Computed values

Task: estimate the r2SCAN ΔSCF on r2SCAN+rVV10 geometries result for a surface Ga atom (bonded to 4 O, and to N of the adsorbate; 0.6 Å below the adsorbate-free surface's top heavy atom) beside intact adsorbed Ta(NMe2)5 on amorphous InGaZnO4 with 6.9 OH per nm² (coverage 0.86 per nm²) (remark: its lab check passed, but had no case like this; one small patch, and a learned potential made the glass; the surface is metastable, as it has a lower form; its calibration, in a metal, may not carry over; at best metastable, as a reacted form is lower).
Answer: Ga 2p3/2 BE (vs. E$_{vac}$ of the adsorbate-free surface, one-point calibration to experiment) 1121.85 eV